Computed values

According to HSE06 + spin-orbit coupling, electrons in La2ZnSnS5 (space group Cmc21) has a peak τ-scaled power factor σS²/τ at 300 K of 4.5 ×10¹⁰ W/(m K² s), a peak τ-scaled power factor σS²/τ at 600 K of 12 ×10¹⁰ W/(m K² s) and a peak τ-scaled power factor σS²/τ at 900 K of 18 ×10¹⁰ W/(m K² s).
According to r2SCAN+rVV10 and r2SCAN, monoclinic BaB2Se4 (space group Cc) has an elastic modulus c11 of 48.0 GPa, an elastic modulus c12 of 23.3 GPa, an elastic modulus c13 of 25.4 GPa, an elastic modulus c22 of 50.2 GPa, an elastic modulus c23 of 23.2 GPa and an elastic modulus c33 of 71.6 GPa.
At the HSE level, Se 3d5/2 in tetragonal BaSeS2 (space group P-421m) shows a binding energy relative to the valence band maximum of 54.07 eV.
According to r²SCAN, hexagonal SrBe3O4 (space group P-62c) has an average frequency weighted by the Sr partial VDOS of 138 cm⁻¹, an average frequency weighted by the Be partial VDOS of 709 cm⁻¹ and an average frequency weighted by the O partial VDOS of 486 cm⁻¹.